Calculated properties

Crystal	Case	Theory	Remark	k_stretch(H–Ge) for the 2 nearest Ge atoms [eV/Å²]	H–Ge stretching force constant for the 3rd to 8th nearest Ge atoms [eV/Å²]
diamond-cubic germanium	H_i, in the q = +1 charge state	DFT-r2SCAN	rough, as an atom is too loosely held to be harmonic	5.6	0.4